Formula, Space group, System, Theory, "Q_Bader(Re), q = +4 [e]", "Q_Bader(Re), q = +3 [e]", "Q_Bader(Re), q = +2 [e]", "Q_Bader(Re), q = +1 [e]", "Q_Bader(Re), q = 0 [e]", "Q_Bader(Re), q = -1 [e]"
GaAl7N8, Cm, "Re on Al's site, an ordered alloy, on the 4b site with 4 N neighbours at a mean 1.89 Å", DFT-r2SCAN, 2.42, 2.20, 1.96, 1.64, 1.25, 0.92